Computed values

r2SCAN predicts that B33 HfPt [Cmcm] has a ρ_calc of 16.72 g cm⁻³, an energy above the convex hull of competing phases of -141 meV per atom, an atomization energy per atom of 7.28 eV/atom and a total density of states (TDOS) at EF of 0.40 per eV per atom.
r²SCAN+rVV10 predicts that GaTi4Hf2CsSi9Te2 [P-4m2] has a ρ_calc of 6.15 g cm⁻³, an atomization energy per atom of 5.16 eV/atom and a total density of states (TDOS) at EF of 0.19 per eV per atom.
r2SCAN gives CoYGeO5 [Pbam] a ρ_calc of 5.91 g cm⁻³, an energy above the convex hull of competing phases of 1 meV per atom and an atomization energy per atom of 5.74 eV/atom.
r2SCAN gives Ti2Hf5N8 [Cmcm] a ρ_calc of 10.85 g cm⁻³, an energy above the convex hull of competing phases of 7 meV per atom, an atomization energy per atom of 7.20 eV/atom and a total density of states (TDOS) at EF of 0.23 per eV per atom.
r2SCAN predicts that ZnCd15Se15S17 [R3] has a ρ_calc of 5.31 g cm⁻³, an energy above the convex hull of competing phases of 86 meV per atom and an atomization energy per atom of 2.66 eV/atom.
In experiments on GeF2 (P212121), the density is 3.64 g/cm³ (orthorhombic, 298 K) and the cohesive energy is 4.19 eV per atom (heats of formation). r²SCAN+rVV10 gives GeF2 [P212121] a ρ_calc of 4.02 g cm⁻³, an energy above the convex hull of competing phases of 21 meV per atom and an atomization energy per atom of 4.15 eV/atom.
r2SCAN gives MoVZn2RbO8 [P21/c] a ρ_calc of 3.44 g cm⁻³, an energy above the convex hull of competing phases of 17 meV per atom and an atomization energy per atom of 4.97 eV/atom.
As measured, Pb2TeO5 (C2/c) has a density of 8.806 g/cm³ (ottoite, calculated from X-ray cell). r²SCAN+rVV10 predicts that Pb2TeO5 [C2/c] has a ρ_calc of 8.72 g cm⁻³, an energy above the convex hull of competing phases of 9 meV per atom and an atomization energy per atom of 4.18 eV/atom.
As measured, InLiTe2 (tetragonal, I-42d) has a density of 4.87 g/cm³. r²SCAN+rVV10 predicts that InLiTe2 [P-4m2] has a ρ_calc of 4.83 g cm⁻³, an energy above the convex hull of competing phases of 7 meV per atom and an atomization energy per atom of 3.06 eV/atom.
r²SCAN+rVV10 predicts that Ta7NaGe7Sb7 [P4/nmm] has a ρ_calc of 10.21 g cm⁻³, an atomization energy per atom of 5.12 eV/atom and a total density of states (TDOS) at EF of 0.35 per eV per atom.
r²SCAN+rVV10 predicts that NiKGe [P4/nmm] has a ρ_calc of 4.19 g cm⁻³, an energy above the convex hull of competing phases of 82 meV per atom, an atomization energy per atom of 3.46 eV/atom and a total density of states (TDOS) at EF of 0.34 per eV per atom.
r2SCAN predicts that Ir3Ba2O8 [C2/m] has a ρ_calc of 8.27 g cm⁻³, an energy above the convex hull of competing phases of 42 meV per atom and an atomization energy per atom of 5.29 eV/atom.
When Li2ZnGeS4 (α, orthorhombic) is measured, the density is 2.922 g/cm³ (X-ray density). r2SCAN predicts that Li2ZnGeS4 [Pc] has a ρ_calc of 2.90 g cm⁻³, an energy above the convex hull of competing phases of -24 meV per atom and an atomization energy per atom of 3.58 eV/atom.
r²SCAN+rVV10 gives La2CaO2F4 [I4/mmm] a ρ_calc of 5.18 g cm⁻³, an energy above the convex hull of competing phases of 17 meV per atom and an atomization energy per atom of 6.43 eV/atom.
r2SCAN predicts that Ni2TiMg3 [Fd-3m] has a ρ_calc of 4.09 g cm⁻³, an energy above the convex hull of competing phases of -27 meV per atom, an atomization energy per atom of 3.44 eV/atom and a total density of states (TDOS) at EF of 0.43 per eV per atom.
r2SCAN gives TlSbO3 [Fd-3m] a ρ_calc of 8.30 g cm⁻³, an energy above the convex hull of competing phases of 75 meV per atom and an atomization energy per atom of 3.92 eV/atom.
When Ac2S3 (bcc, I-43d) is measured, the density is 6.75 g/cm³. HSE06 predicts that Ac2S3 [I-42d] has a ρ_calc of 6.62 g cm⁻³ and an energy above the convex hull of competing phases of 17 meV per atom.
As measured, Co2Ge (hexagonal, P63/mmc) has a density of 8.91 g/cm³ (theoretical). r2SCAN predicts that Co2Ge [Pnma] has a ρ_calc of 9.30 g cm⁻³, an energy above the convex hull of competing phases of 81 meV per atom, an atomization energy per atom of 4.43 eV/atom and a total density of states (TDOS) at EF of 0.58 per eV per atom.
r2SCAN predicts that KPa2P3 [P-3m1] has a ρ_calc of 6.41 g cm⁻³, an energy above the convex hull of competing phases of 36 meV per atom, an atomization energy per atom of 5.13 eV/atom and a total density of states (TDOS) at EF of 0.76 per eV per atom.
r²SCAN+U predicts that MnMg2GeO6 [R3] has a ρ_calc of 4.66 g cm⁻³ and an energy above the convex hull of competing phases of 6 meV per atom.
r2SCAN gives NbBa3RbO6 [R-3c] a ρ_calc of 5.80 g cm⁻³, an energy above the convex hull of competing phases of 21 meV per atom and an atomization energy per atom of 5.58 eV/atom.
r²SCAN+rVV10 predicts that NH4CsAg2Cd2I8 [P222] has a ρ_calc of 4.70 g cm⁻³, an energy above the convex hull of competing phases of 8 meV per atom and an atomization energy per atom of 2.63 eV/atom.
r2SCAN gives NbTa2B6 [R-3m] a ρ_calc of 10.01 g cm⁻³, an energy above the convex hull of competing phases of 25 meV per atom, an atomization energy per atom of 7.34 eV/atom and a total density of states (TDOS) at EF of 0.21 per eV per atom.
Measurements on Mo3Y2O12 (tetragonal, P-421m) find a density of 4.79 g/cm³. r2SCAN gives orthorhombic Mo3Y2O12 [Pbcn] a ρ_calc of 3.08 g cm⁻³, an energy above the convex hull of competing phases of 8 meV per atom and an atomization energy per atom of 6.20 eV/atom.
LDA gives Ag8ReSb7Te16 [R-3m] a ρ_calc of 7.98 g cm⁻³, an energy above the convex hull of competing phases of 83 meV per atom and a total density of states (TDOS) at EF of 0.46 per eV per atom.
r2SCAN gives Al2Fe6Zr3Hf [R3m] a ρ_calc of 7.66 g cm⁻³, an energy above the convex hull of competing phases of 21 meV per atom, an atomization energy per atom of 5.18 eV/atom and a total density of states (TDOS) at EF of 0.65 per eV per atom.
r²SCAN+rVV10 predicts that Ti8Li3B18 [P-6m2] has a ρ_calc of 3.68 g cm⁻³, an energy above the convex hull of competing phases of 6 meV per atom, an atomization energy per atom of 6.40 eV/atom and a total density of states (TDOS) at EF of 0.10 per eV per atom.
Measurements on AlHf (Cmcm) find a density of 9.07 g/cm³ (Bf type, powder, X-ray density from cell). r2SCAN gives CrB-type AlHf a ρ_calc of 9.09 g cm⁻³, an energy above the convex hull of competing phases of 20 meV per atom, an atomization energy per atom of 5.43 eV/atom and a total density of states (TDOS) at EF of 0.51 per eV per atom.
r2SCAN predicts that PbTi3C2 [P63/mmc] has a ρ_calc of 7.58 g cm⁻³, an atomization energy per atom of 6.16 eV/atom and a total density of states (TDOS) at EF of 0.343 per eV per atom.
Measurements on TlF (Pbcm) find a density of 8.23 g/cm³ (277 K) and a cohesive energy of 582 kJ/mol (heats of formation). r2SCAN gives tetragonal TlF [P4/nmm] a ρ_calc of 7.90 g cm⁻³, an energy above the convex hull of competing phases of 9 meV per atom and an atomization energy per atom of 3.34 eV/atom.
r2SCAN gives Ta5Ba6O18 [R-3m] a ρ_calc of 8.10 g cm⁻³, an energy above the convex hull of competing phases of 9 meV per atom, an atomization energy per atom of 6.84 eV/atom and a total density of states (TDOS) at EF of 0.21 per eV per atom.
r2SCAN gives BeIrSr2 [R3m] a ρ_calc of 5.37 g cm⁻³, an energy above the convex hull of competing phases of 45 meV per atom, an atomization energy per atom of 3.94 eV/atom and a total density of states (TDOS) at EF of 0.67 per eV per atom.